Crystal & Functional & Shortest interfacial B–Ru bond, adsorbate B to surface Ru [Å] & Shortest interfacial H–Ru bond, adsorbate H to surface Ru [Å] & Longest boron-hydrogen bond length in the adsorbate [Å] \\
\hline
BH$_3$ on the (10$\bar{1}$5) surface of ruthenium & rev-vdW-DF2 & 2.17 & 1.85 & 1.43 \\